SiCl4 adsorbed on hydroxylated MgO(111), with 13.1 bridging OH per nm², coverage 1.09 per nm², intact; r2SCAN+rVV10 (remark: a bond of the surface opens); surface deformation energy 1.98 eV; adsorbate strain energy (distortion/interaction analysis) 3.58 eV; interaction energy between the deformed adsorbate and the deformed surface -6.23 eV; nonlocal dispersion component of E_ads -0.39 eV; change in zero-point vibrational energy on adsorption 0.02 eV; ω_max of the adsorbate (harmonic) 742 cm-1
gas-phase reaction e + OCH3 → HCHO + H⁺ + 2e, parent molecule: methoxy radical; r2SCAN-D4//ωB97X-D3(BJ) (remark: not checked against measurements); thermochemical onset at 0 K 14.73 eV
Al1 Ir1 [Pm-3m], freestanding 0.43-nm-thick (111)-oriented thin film, 5 atomic layers, both faces Al-terminated, 300 K, current along [1-21]; RPBE on rescaled r2SCAN geometries (remark: not checked against measurements); ballistic Landauer conductance per width 4.02 G₀/nm; area-normalized ballistic conductance 0.713 ×10¹⁵ S/m²; ballistic conductance per area normalized to the bulk value 2.18; relative conductivity σ/σ_bulk (constant-τ approximation, same τ for both) 1.34
second intermediate in the aqueous cleavage of the Ge-O bond of Ge(OH)F2-OGe(OH)3 (a cluster model of GeO2) by water, 3 further explicit waters, in pure water, associative path; at this point: adduct; ωB97M-V/SMD//B3LYP-D4; Wiberg bond index (WBI) for the Ge-O bond to the departing group 0.63; IAO atomic charge at the Ge centre 1.78 e; IAO charge on the leaving O -0.96 e